First-principles data

At the r2SCAN+rVV10 level, the (111) surface plane of Fe₃Ir₈ (C2/m) shows a surface energy σ of 3.23 J m-2.
At the r2SCAN+rVV10 level, SrYSi₄N₇ (P6₃mc) shows a formation energy per atom of -1.54 eV atom⁻¹.
According to r²SCAN, lithium nitrate (LiNO₃) (R3̄c) has a shear modulus of 31 GPa and a modulus of elasticity of 76 GPa.
At the r²SCAN level, Fe₃Al₂Ge (P6₃/mmc) shows a V/N of 13.1 A^3/atom.
At the r2SCAN+rVV10 level, Gd(C₆H₄O₃N)(SO₄)·2H₂O (P1̄) shows a formation energy per atom of -1.11 eV atom⁻¹.
At the r²SCAN level, C15 GdFe₂ shows a ρ of 8.88 g/cc, an energy above the lowest-energy combination of other phases of 8 meV/atom, a cohesive energy of 4.45 eV atom⁻¹ and a DOS at E_F of 0.85 per eV per atom.
According to r²SCAN, the (112) surface plane of Lu₄CoGe₈ (Pmm2) (non-spin-polarized) has a surface energy σ of 1.12 J m-2.
According to r²SCAN, HfSiSe (P4/nmm) has a theoretical bandgap energy of 0.00 eV.